DFT results

We ran HISS on an O vacancy near the interface in ZrO₂/SiO₂/Si(001) (interface 3, second contact of SiO₂ with ZrO₂, 2.3 Å into a-SiO₂, site coordinated by 2 Si) (remark: one site in one model; shallow levels aren't counted; includes a wider rearrangement of the stack) and found that its stable charge with the Fermi level at the VBM of Si is 2 e and its stable charge with the Fermi level at the CBM of Si is 0.00 e.